First-principles data

## the 180° domain wall on (10-10) in wurtzite BN, the zigzag inversion boundary IDB*, at -2% biaxial strain across the polar axis
LDA on r²SCAN+rVV10 geometries results
remark: not checked against measurements; the path didn't fully converge
ΔE‡ for a one-step displacement of the whole domain wall, per wall area: 1748.5 mJ/m²